Simulation summary

At the SevenNet-0 (machine-learned potential) level, CdHg3Zn4Te8 (P3m1) (remark: without LO-TO splitting) shows a top zone-centre optical mode of 160 1/cm.
At the HSE06+D3 level, alpha-KrF2 (I4/mmm) (at 1 GPa) (remark: without LO-TO splitting) shows a top zone-centre optical mode of 528 1/cm.
According to EAM (force field), Ta2Co3Ag2 (R3m, #160) (remark: without LO-TO splitting) has a top zone-centre optical mode of 254 1/cm.
At the Stillinger-Weber (force field) level, CdHg4S2Se3 (Imm2, #44) (remark: without LO-TO splitting) shows a top zone-centre optical mode of 354 1/cm.
According to DFT (PBEsol), Zn2CdHgSe4 (I-42m, #121) (remark: without LO-TO splitting) has a top zone-centre optical mode of 206 1/cm.
At the MACE-MPA-0 (machine-learned potential) level, ScIrRuB2 (I-4m2) (remark: without LO-TO splitting) shows a top zone-centre optical mode of 457 1/cm.
At the DFT (r2SCAN) level, LuPo (P63/mmc, #194) (remark: without LO-TO splitting) shows a top zone-centre optical mode of 121 1/cm.
According to PET-OMat-S (machine-learned potential), BaPtZnGa2 (I-4m2, #119) (remark: without LO-TO splitting) has a top zone-centre optical mode of 185 1/cm.
At the MACE-MPA-0 (machine-learned potential) level, Ga2AlN2As (Imm2, #44) (remark: doubtful: it relaxed to a cell whose proportions differ from the given one's by over 8%; without LO-TO splitting) shows a top zone-centre optical mode of 536 1/cm.
According to PET-OMAD-S (machine-learned potential), Sn2Zn5S7 (R3m, #160) (remark: without LO-TO splitting) has a top zone-centre optical mode of 348 1/cm.
According to MACE-MPA-0 (machine-learned potential), In4CuO7 (C2/m, #12) (remark: without LO-TO splitting) has a top zone-centre optical mode of 664 1/cm.
At the SevenNet-l3i5 (machine-learned potential) level, Nb2CoIrPd8 (P-4m2, #115) (remark: without LO-TO splitting) shows a top zone-centre optical mode of 421 1/cm.
At the PET-OMat-S (machine-learned potential) level, HfSiSe (P4/nmm, #129) (+2% biaxial strain parallel to (100)) (remark: without LO-TO splitting) shows a top zone-centre optical mode of 323 1/cm.
At the hybrid DFT (HSE06) level, TaO2 (I41/a, #88) (strained +4.5% in shear between [110] and [001]) (remark: without LO-TO splitting) shows a top zone-centre optical mode of 839 1/cm.
At the SevenNet-0 (machine-learned potential) level, Rh3Ag2Cu2 (I4mm) (remark: without LO-TO splitting) shows a top zone-centre optical mode of 233 1/cm.
At the DFT (r2SCAN) level, K4Na2AsBi (P-6m2) (remark: without LO-TO splitting) shows a top zone-centre optical mode of 167 1/cm.
According to PET-OMat-S (machine-learned potential), W2CoNi2Si4 (P3m1) (remark: without LO-TO splitting) has a top zone-centre optical mode of 365 1/cm.
According to DFT (PBEsol), Sc4PtCu2Ga (R-3m, #166) (remark: without LO-TO splitting) has a top zone-centre optical mode of 244 1/cm.
According to DFT (PBEsol), PbCdTe2 (P3m1) (remark: without LO-TO splitting) has a top zone-centre optical mode of 148 1/cm.
According to rVV10, C6H8Cl2N2Ni (P2/c, #13) (remark: without LO-TO splitting) has a top zone-centre optical mode of 3230 1/cm.
According to PET-MAD-S 1.6+D3(BJ) (machine-learned potential), C6Cl4S4 (P21/c, #14) (remark: without LO-TO splitting) has a top zone-centre optical mode of 1547 1/cm.
At the DFT (r2SCAN) level, UReB3 (P63/mmc) (+3.6% biaxial strain in the (0001) plane, other dimensions held) (remark: without LO-TO splitting) shows a top zone-centre optical mode of 847 1/cm.
According to PET-OMat-S (machine-learned potential), Fe4CoSe8 (C2/m, #12) (remark: without LO-TO splitting) has a top zone-centre optical mode of 294 1/cm.
At the PET-OMat-S (machine-learned potential) level, SrPb2SnTe4 (P4/mmm, #123) (remark: without LO-TO splitting) shows a top zone-centre optical mode of 131 1/cm.
At the rVV10 level, PbGeBr4 (C2/m, #12) (remark: without LO-TO splitting) shows a top zone-centre optical mode of 153 1/cm.
According to HSEsol, Ti4NiAg (P4/mmm, #123) (remark: without LO-TO splitting) has a top zone-centre optical mode of 338 1/cm.
At the DFT (PBEsol) level, InAsS3Se (P1, #1) (remark: without LO-TO splitting) shows a top zone-centre optical mode of 392 1/cm.
At the N12 level, SrPtTeO6 (P312, #149) (remark: without LO-TO splitting) shows a top zone-centre optical mode of 665 1/cm.
At the DFT (PBEsol) level, BaAgAl3 (I4mm, #107) (remark: without LO-TO splitting) shows a top zone-centre optical mode of 286 1/cm.
At the PET-MAD-S 1.6 (machine-learned potential) level, Li2Ge2S3 (C2/m, #12) (remark: without LO-TO splitting) shows a top zone-centre optical mode of 443 1/cm.
According to MACE-MPA-0 (machine-learned potential), MnPd3Ag4 (Immm) (remark: without LO-TO splitting) has a top zone-centre optical mode of 186 1/cm.
According to PET-OMat-S (machine-learned potential), W2TiSi2C5 (P3m1) (remark: without LO-TO splitting) has a top zone-centre optical mode of 759 1/cm.